Task: estimate the r2SCAN+rVV10 result for a gain peak (mostly the scissor of PH2 bonded to Si) in the infrared difference spectrum (after less before, reacting groups only, field normal to the surface, 20 cm-1 line width) of the step PH3(g) → PH2* + H* (at two neighbouring top atoms (bare Si and bare Si)) on Si(111) covered with hydrogen except at the reacting site (1.2 nm² surface cell) (remark: not checked against measurements; this method's intensities are noisy on Si and Ge, and weak ones by twofold or more; the product may have lower forms).
Answer: gain in integrated IR intensity per cell, taken as that of one line of matching height 2.8 km/mol

Q: What does r2SCAN+rVV10 give for a gain peak (mostly the Si-O stretch of OH bonded to Si; the lower in wavenumber of 2 such) in the infrared difference spectrum (after less before, reacting groups only, field normal to the surface, 20 cm-1 line width) of the step O-SiHCl2* + H2O → O-SiHCl(OH)* + HCl (earlier: SiHCl3 binds at O-H and loses Cl as HCl) on amorphous SiO2 with 4.1 OH per nm² (1.5 nm² cell) (remark: not checked against measurements; one small patch, and a learned potential made the glass; the product may have lower forms)?
A: The gain in integrated IR intensity per cell, taken as that of one line of matching height is 4.3 km/mol.